First-principles data

crystal & symmetry & case & method & result \\
\hline
hexagonal Hf & P63/mmc & Cu diffusing by the vacancy mechanism, on Hf's site, paired with a vacancy of Hf & DFT-r2SCAN & magnetic moment of Cu (at the transition state) 0.0 μB; relaxation volume (at the transition state) -14.6 Å³; shortest Cu-Hf distance (at the transition state) 2.61 Å \\
hexagonal vanadium aluminum carbide V2AlC & P63/mmc & Cu diffusing by the vacancy mechanism, on Al's site, paired with a vacancy of Al & DFT-r2SCAN & magnetic moment of Cu (at the transition state) 0.0 μB; relaxation volume (at the transition state) 0.0 Å³; shortest Cu-V distance (at the transition state) 2.70 Å; shortest Cu-Al distance (at the transition state) 2.74 Å \\
HfC & Fm-3m & Cu migration by the vacancy mechanism, on C's site, paired with a vacancy of C & DFT-r2SCAN & magnetic moment of Cu (in the lowest state) 0.0 μB; relaxation volume (in the lowest state) 10.5 Å³; shortest Cu-Hf distance (in the lowest state) 2.50 Å \\
hexagonal tantalum aluminum carbide Ta2AlC & P63/mmc & Cu diffusing by the vacancy mechanism, on Al's site, paired with a vacancy of Al & DFT-r2SCAN & magnetic moment of Cu (in the lowest state) 0.0 μB; relaxation volume (in the lowest state) -1.7 Å³; shortest Cu-Ta distance (in the lowest state) 2.83 Å; shortest Cu-Al distance (in the lowest state) 2.96 Å \\
Ta2C & P-3m1 & Cu migration by the vacancy mechanism, on Ta's site, paired with a vacancy of Ta & DFT-r2SCAN & magnetic moment of Cu (in the lowest state) 0.0 μB; relaxation volume (in the lowest state) -4.5 Å³; shortest Cu-C distance (in the lowest state) 2.15 Å \\